Calculated properties

Within DFT (PBEsol), Mn2GaSi (space group Cmmm) is found to have a density of states N(E) averaged over approximately EF ± 0.4 eV of 0.672 states/eV per atom, a spin polarization near the Fermi level of -47.18 % and a maximum local spin moment of 1.966 Bohr magnetons.
ordered PbS0.375Se0.125Te0.5 (space group R-3m) was studied in PET-OMat-S (machine-learned potential), where its enthalpy of formation equals -0.47 eV atom⁻¹.
TaTiW (space group Imma) was studied in HSE06 hybrid DFT (remark: doubtful: it includes the strain energy of another functional's geometry), where its enthalpy of formation equals -0.01 eV atom⁻¹.
RuGe2 (space group I4/mcm) was studied in HSE06 hybrid DFT, where its Debye temperature from elastic constants equals 416.0 K.
Within rVV10, MoTlOCl4 (space group C2) (+1.5% biaxial strain in the (100) plane, other dimensions held) is found to have a maximum local spin moment of 0.456 Bohr magnetons, an elastic strain energy of 1.900 meV/atom and a ⟨σ∥⟩ (tension positive) of 0.806 GPa.
SrCaPt3Zn (space group R3m) (+1.5% uniaxial strain along [1-100], other dimensions held) was studied in MACE-MPA-0 (machine-learned potential) (remark: without LO-TO splitting), where its maximum zone-center phonon frequency (no LO-TO splitting) equals 195 cm⁻¹.
TlSnGaF6 (space group P3) was studied in TASK, where its electron effective mass m* equals 0.86 m_e.
Within HSE12, Cs2CaS2 (space group Ibam) is found to have a mean atomic volume of 38.2 Å^3/atom.